## BN (F-43m), As on N's site, neutral
HSE06 results
As-B bond length (4 nearest B atoms): 1.81 Å
force constant k of the As–B stretch (4 nearest B atoms): 27.6 eV/Å²

## c-boron arsenide
HSE06 results
As-B bond length (4 nearest B atoms): 2.06 Å
force constant k of the As–B stretch (4 nearest B atoms): 8.9 eV/Å²